Calculated properties

formula	system	functional	remark	reaction energy ΔE per replacement of O with NH on the pristine film, consuming NH₃ and releasing H₂O (negative if favourable) [eV]
vacuum-separated ZrO₂ (100) slab containing 8 cation planes and constructed from the tetragonal structure (space group P42/nmc)	indexing cell 3.6 Å × 3.6 Å × 5.2 Å, O-to-NH substitution density of 3 per 37 Å² per side	HSE06 on r2SCAN+rVV10 geometries	not checked against measurements; it may have no barrier to the lower form; rough, as the bare film leaves this phase; only metastable	1.120